Simulation summary

| compound | symmetry | system | method | remark | result |
|---|---|---|---|---|---|
| O3-NaTiS₂(112̄0) | - | 6.9 Å film | DFT-HSE06 | doubtful | calculated minimum direct energy gap 0.564 eV |
| ScTaRuFe(1 1 0) | F4̄3m, no. 216 | 6.6 Å film | DFT-r2SCAN | doubtful | E_surf 2.26 J/m² |
| SbAlTe₃ | P2₁/m, no. 11 | - | SCAN | doubtful: it includes the strain energy of another functional's geometry | E_form -0.19 eV/atom |
| WMoS3Se | C2/m | sheet, 3 layers | rVV10 | doubtful | electron band mass 0.54 m₀ |
| Co₂PtSi₂(1 0 0) | P4/mbm, no. 127 | 9.9 Å film | DFT-r2SCAN | - | average nearest-neighbor distance 2.371 Å; film thickness (nucleus to nucleus) 8.533 Å; shortest interatomic distance d_min 2.340 Å |
| YHfCo₄ | F4̄3m, no. 216 | Y-site Lu (Lu_Y), 1 in 4 | MS0 | - | N(E) within ~0.4 eV of EF 0.582 states/eV per atom; spin polarisation near the Fermi level 8.25 %; net spin magnetization integrated over the cell 13.55 μB; largest local magnetic moment (spin contribution) 1.069 μB |
| CsNiF3 | R3m | Sb substituting for Ni (site 1 of 2), 1 in 6 | DFT-HSE06 | - | substitution energy 3.57 eV |
| Rh₂Ni | Pmmn, no. 59 | - | MACE-MPA-0 (machine-learned potential) | without LO-TO splitting | maximum zone-center phonon frequency (no LO-TO splitting) 214 cm⁻¹ |